{"compound": "BaPd2Sb2", "space_group": "P4/nmm", "method": "DFT-r2SCAN", "DOS at the Fermi level [per eV per atom]": 0.51}